First-principles data

GaN(101̄0) whose top Ga and N atoms carry one NH₂ and one H respectively, after Br has displaced 4.1 NH₂ per nm², removal of one surface atom as GaBr3(g), cell area 0.99 nm²; HSE06//r2SCAN+rVV10 (remark: not checked against measurements; an upper bound); removal energy (at the easiest site found, with any ligands taken from the surface) 8.14 eV
initially clean Mo(211) after adsorption of 12.4 N atoms per nm², removal of one surface atom as Mo(g), cell area 0.97 nm²; r2SCAN+rVV10 (remark: not checked against measurements; a rebuilt layer, which a real surface needn't reach; an upper bound; its electronic state is in doubt; r2SCAN+rVV10's magnetism here may be an artefact); removal energy (at the easiest site found, with any ligands taken from the surface) 7.26 eV
initially bare Ge(100), with buckled dimers (p(2×2)), after adsorbing 6.3 HCl per nm², removal of one surface atom as GeCl4(g), 1.28 nm² cell; HSE06//r2SCAN+rVV10 (remark: not checked against measurements; a rebuilt layer, which a real surface needn't reach; an upper bound); removal energy (at the easiest site found, with any ligands taken from the surface) 3.06 eV
initially clean Rh(111) after adsorption of 8.0 F atoms per nm², removal of one surface atom as RhF(g), cell area 0.75 nm²; RPBE//r2SCAN+rVV10 (remark: not checked against measurements; an upper bound; r2SCAN+rVV10's magnetism here may be an artefact); removal energy (at the easiest site found, with any ligands taken from the surface) 4.29 eV
Ir(111)-O(2×2) at θ_O = 1/4 ML in fcc sites, after 3.9 nm⁻² of F adsorb, removal of one surface atom as IrF(g), cell area 1.02 nm²; RPBE//r2SCAN+rVV10 (remark: not checked against measurements; an upper bound); removal energy (at the easiest site found, with any ligands taken from the surface) 6.30 eV
rearranged form of hydroxylated tetragonal SrTiO3(001), SrO-ended, with OH that bridge two Sr and lattice OH, after adsorbing 0.8 HCl per nm², removal of one surface atom as H2O(g), 1.21 nm² cell; RPBE//r2SCAN+rVV10 (remark: not checked against measurements; a rebuilt layer, which a real surface needn't reach; an upper bound); removal energy (at the easiest site found, with any ligands taken from the surface) 0.49 eV
Cl adsorbed on clean In₀.₅Ga₀.₅As(110), coverage 4.1 nm⁻², removal of one surface atom as InCl(g), cell area 1.46 nm²; RPBE//r2SCAN+rVV10 (remark: not checked against measurements; a rebuilt layer, which a real surface needn't reach; an upper bound; the alloy is an ordered stand-in); removal energy (at the easiest site found, with any ligands taken from the surface) 1.29 eV
F adsorbed on clean GaAs(110), coverage 4.4 nm⁻², removal of one surface atom as GaF3(g), cell area 1.35 nm²; r2SCAN+rVV10 (remark: not checked against measurements; a rebuilt layer, which a real surface needn't reach; an upper bound); removal energy (at the easiest site found, with any ligands taken from the surface) 3.61 eV
pristine (2×2) adatom–rest-atom Si(111) slab after HBr adsorption at 7.8 per nm², removal of one surface atom as SiBr4(g), cell area 1.53 nm²; RPBE//r2SCAN+rVV10 (remark: not checked against measurements; a rebuilt layer, which a real surface needn't reach; an upper bound); removal energy (at the easiest site found, with any ligands taken from the surface) -0.38 eV
initially clean Au(111) after adsorption of 4.6 F atoms per nm², removal of one surface atom as AuF3(g), cell area 0.87 nm²; r2SCAN+rVV10 (remark: not checked against measurements; an upper bound); removal energy (at the easiest site found, with any ligands taken from the surface) 4.47 eV
HF/α-MoO₃(010) adsorption system (5.4 molecules nm⁻², initially clean surface), removal of one surface atom as H2O(g), cell area 1.29 nm²; RPBE//r2SCAN+rVV10 (remark: not checked against measurements; a rebuilt layer, which a real surface needn't reach; an upper bound; the slab may be too thin); removal energy (at the easiest site found, with any ligands taken from the surface) 0.57 eV
diamond(100)-(2×1), with one H on each dimer atom, after adsorbing 7.9 O per nm², removal of one surface atom as CO(g), cell area 1.01 nm²; HSE06//r2SCAN+rVV10 (remark: not checked against measurements; an upper bound); removal energy (at the easiest site found, with any ligands taken from the surface) 4.46 eV
α-cristobalite SiO₂(101) slab with 4.9 surface F per nm² plus 2 F in place of each of 1.8 O per nm², removal of one surface atom as SiF4(g), cell area 1.63 nm²; rev-vdW-DF2//r2SCAN+rVV10 (remark: not checked against measurements; an upper bound); removal energy (at the easiest site found, with any ligands taken from the surface) 1.99 eV
initially clean Ag(111) after adsorption of 20.8 O atoms per nm², removal of one surface atom as Ag(g), cell area 0.86 nm²; RPBE//r2SCAN+rVV10 (remark: not checked against measurements; a rebuilt layer, which a real surface needn't reach; an upper bound; the slab may be too thin); removal energy (at the easiest site found, with any ligands taken from the surface) 1.72 eV